When A15 V3Pt (No. 223) is calculated with WC, the D(E) averaged from about 0.2 eV below to about 0.2 eV above EF is 1.384 states/eV per atom.
When rhombohedral Sn2SiC (No. 160) is calculated with LDA, the D(E) averaged from about 0.2 eV below to about 0.2 eV above EF is 0.223 states/eV per atom and the average electron speed at the Fermi level is 3.718 10⁵ m/s.
We ran PBE on cubic V3Al (No. 223) (remark: doubtful: the average over energy may be far from the value at the Fermi level itself, and can even change the other way) and found that its D(E) averaged from about 0.2 eV below to about 0.2 eV above EF is 1.745 states/eV per atom.
We ran r2SCAN on Lu2NiSi3 (P-6m2) and found that its D(E) averaged from about 0.2 eV below to about 0.2 eV above EF is 0.641 states/eV per atom.
When CsCl-type AuMg (under uniaxial strain of +3.6% in the [001] direction, other dimensions fixed) is calculated with revPBE+D3(BJ), the D(E) averaged from about 0.2 eV below to about 0.2 eV above EF is 0.280 states/eV per atom, the average electron speed at the Fermi level is 13.44 10⁵ m/s, the ΔE vs. the undeformed cell is 7.755 meV per atom and the uniaxial tensile stress (negative in compression) is 4.163 GPa.
When tetragonal Co3Ni3Cd2C2 (No. 99) ((110)-plane biaxial strain: +1%) is calculated with PBE, the D(E) averaged from about 0.2 eV below to about 0.2 eV above EF is 0.795 states/eV per atom, the spin polarisation near the Fermi level is 12.51 %, the largest on-site spin moment is 0.394 Bohr magnetons, the ΔE vs. the undeformed cell is 2.040 meV per atom and the mean in-plane stress σ∥ (positive = tensile) is 2.904 GPa.
When orthorhombic ordered ZnS0.25Se0.75 (No. 25) (at p = 6 GPa) is calculated with LDA (remark: doubtful: the average over energy may be far from the value at the Fermi level itself, and can even change the other way), the D(E) averaged from about 0.2 eV below to about 0.2 eV above EF is 0.232 states/eV per atom.
When tetragonal Pd2NiGe2Si (No. 115) ((001) plane strained biaxially by -3.6%, remaining dimensions unchanged) is calculated with PBEsol, the D(E) averaged from about 0.2 eV below to about 0.2 eV above EF is 0.278 states/eV per atom, the ΔE vs. the undeformed cell is 48.20 meV per atom and the mean in-plane stress σ∥ (positive = tensile) is -16.06 GPa.
When L10 FeNi (uniaxial [110] strain of -1%) is calculated with PBEsol, the D(E) averaged from about 0.2 eV below to about 0.2 eV above EF is 0.628 states/eV per atom, the average electron speed at the Fermi level is 4.534 10⁵ m/s, the spin polarisation near the Fermi level is -26.15 %, the largest on-site spin moment is 2.517 Bohr magnetons, the ΔE vs. the undeformed cell is 0.419 meV per atom and the uniaxial tensile stress (negative in compression) is -1.302 GPa. When unstrained Fe0.5Ni0.5 (alloy, Fm-3m) is measured, the ordered moment is 2.54 μB (single crystal, for Fe, 300 K, disordered, neutron scattering).
When orthorhombic TiVO4 (No. 65) (with the lattice vectors of CrVO4) is calculated with PBE, the D(E) averaged from about 0.2 eV below to about 0.2 eV above EF is 0.445 states/eV per atom, the spin polarisation near the Fermi level is 99.11 % and the largest on-site spin moment is 0.874 Bohr magnetons.
When B2 RuSi is calculated with PBEsol, the D(E) averaged from about 0.2 eV below to about 0.2 eV above EF is 0.117 states/eV per atom, the polycrystalline shear modulus in the Voigt-Reuss-Hill approximation is 117.7 GPa, the modulus of elasticity (Hill average) is 309.3 GPa, the energy per atom referenced to the P213 structure is -10.45 meV per atom, the polycrystalline Poisson's ratio ν (Hill average) is 0.313 and the longitudinal sound speed in the polycrystalline material is 7.074 km s⁻¹.
We ran WC on delta-AuSn (uniaxial [11-20] strain of -1%) and found that its D(E) averaged from about 0.2 eV below to about 0.2 eV above EF is 0.323 states/eV per atom and its average electron speed at the Fermi level is 11.59 10⁵ m/s.
We ran PBE+D3(BJ) on P2Pd (I4/mmm) and found that its D(E) averaged from about 0.2 eV below to about 0.2 eV above EF is 0.521 states/eV per atom and its average electron speed at the Fermi level is 5.421 10⁵ m/s.
When orthorhombic Hf2ZrNb2N5 (No. 71) is calculated with PBE, the D(E) averaged from about 0.2 eV below to about 0.2 eV above EF is 0.440 states/eV per atom.
When Ti4VCN4 (Immm) (+0.8% biaxial strain in the (001) plane) is calculated with revPBE, the D(E) averaged from about 0.2 eV below to about 0.2 eV above EF is 0.488 states/eV per atom.
We ran r2SCAN on rhombohedral Ti5AlSiC3 (No. 160) (with the lattice vectors of Hf5AlSiC3) and found that its D(E) averaged from about 0.2 eV below to about 0.2 eV above EF is 0.389 states/eV per atom.
When hexagonal MgTiInC (No. 187) is calculated with r2SCAN, the D(E) averaged from about 0.2 eV below to about 0.2 eV above EF is 0.293 states/eV per atom.
We ran LDA on tetragonal CrBr2 (No. 136) (at p = 3 GPa) and found that its D(E) averaged from about 0.2 eV below to about 0.2 eV above EF is 0.321 states/eV per atom, its spin polarisation near the Fermi level is 100 % and its largest on-site spin moment is 4.027 Bohr magnetons.
We ran revPBE on tetragonal Ba2PbMoO6 (No. 123) and found that its D(E) averaged from about 0.2 eV below to about 0.2 eV above EF is 0.358 states/eV per atom, its spin polarisation near the Fermi level is 59.96 % and its largest on-site spin moment is 0.443 Bohr magnetons.
When orthorhombic FeCo3 (No. 25) ((001)-plane biaxial strain: +0.5%) is calculated with rev-vdW-DF2, the D(E) averaged from about 0.2 eV below to about 0.2 eV above EF is 1.167 states/eV per atom, the average electron speed at the Fermi level is 2.173 10⁵ m/s, the spin polarisation near the Fermi level is -51.68 %, the largest on-site spin moment is 2.369 Bohr magnetons, the ΔE vs. the undeformed cell is 0.569 meV per atom and the mean in-plane stress σ∥ (positive = tensile) is 1.564 GPa.
When cubic PbGe (No. 216) is calculated with r2SCAN, the D(E) averaged from about 0.2 eV below to about 0.2 eV above EF is 0.150 states/eV per atom.
When monoclinic CoIr2PdSi4 (No. 6) (at p = 12 GPa) is calculated with r2SCAN, the D(E) averaged from about 0.2 eV below to about 0.2 eV above EF is 0.221 states/eV per atom.
We ran PBEsol on Fe4Co5Pt (Cmmm) and found that its D(E) averaged from about 0.2 eV below to about 0.2 eV above EF is 0.963 states/eV per atom, its spin polarisation near the Fermi level is -64.10 % and its largest on-site spin moment is 2.580 Bohr magnetons.
When tetragonal CuAl2 (No. 139) is calculated with r²SCAN+rVV10, the D(E) averaged from about 0.2 eV below to about 0.2 eV above EF is 0.366 states/eV per atom.
When ZrMoS4 (P-6m2) (+1.6% uniaxial strain along [0001], other dimensions held) is calculated with PBE+D3(BJ) (remark: doubtful), the D(E) averaged from about 0.2 eV below to about 0.2 eV above EF is 0.163 states/eV per atom.
We ran PBE on rhombohedral ordered Ge0.75Sn0.25 (No. 160) and found that its D(E) averaged from about 0.2 eV below to about 0.2 eV above EF is 0.076 states/eV per atom.
We ran PBE on AlGa2N2As (I-4m2) and found that its D(E) averaged from about 0.2 eV below to about 0.2 eV above EF is 0.073 states/eV per atom.
When TiVMoSi6 (P2) is calculated with LDA, the D(E) averaged from about 0.2 eV below to about 0.2 eV above EF is 0.406 states/eV per atom.
When delta-TaN is calculated with r2SCAN, the D(E) averaged from about 0.2 eV below to about 0.2 eV above EF is 0.401 states/eV per atom.
When tetragonal FePtNi6 (No. 123) is calculated with WC, the D(E) averaged from about 0.2 eV below to about 0.2 eV above EF is 1.253 states/eV per atom, the spin polarisation near the Fermi level is -68.20 % and the largest on-site spin moment is 2.950 Bohr magnetons.
We ran r2SCAN on Na2TiMoO6 (P4/mmm) and found that its D(E) averaged from about 0.2 eV below to about 0.2 eV above EF is 0.076 states/eV per atom.
We ran PBEsol on AgPd2Sn (F-43m) (on the lattice of AgCu2Sn) and found that its D(E) averaged from about 0.2 eV below to about 0.2 eV above EF is 0.357 states/eV per atom and its average electron speed at the Fermi level is 10.06 10⁵ m/s.